Computed values

Compound & Case & Theory & Remark & Quadrupole coupling C_Q of ¹⁷O [MHz] \\
\hline
amorphous indium-zinc oxide (2:1 In:Zn) & O atom (bonded to 4 In; 3.12 Å from the defect) at interstitial H (charge -1; as a hydroxyl; nearest metals In at 2.5 Å, Zn at 2.6 Å, In at 2.7 Å, In at 2.9 Å and In at 2.9 Å) & HSE06 on r2SCAN geometries & such values missed their lab check; a learned potential made the glass; it may ionize in a larger cell; metals trap two of the electrons, and in HSE06 such forms are almost never as stable as charge +1; includes a lasting rearrangement of the glass & 2.54 \\